Computed values

According to vdW-DF2, a (100)-oriented surface of AgAuCa6 (I4/mmm) (13.0 Å film) has a WF of 3.10 eV.
At the PBEsol level, ZnCoY2 (P4/mmm) (remark: without LO-TO splitting) shows a top zone-centre optical mode of 186 cm^-1.
According to r²SCAN+SOC, Cd2Al10Ag3Au9Sr6 (P2) (far pair) has a D(E) averaged from about 0.4 eV below to about 0.4 eV above EF of 0.442 states/eV per atom.
According to HSE06, a (001)-oriented surface of Cu8Fe (I4/mmm) (5.3 Å film) (remark: not the ground state; doubtful) has a spin polarization around the Fermi energy of 1.74 %.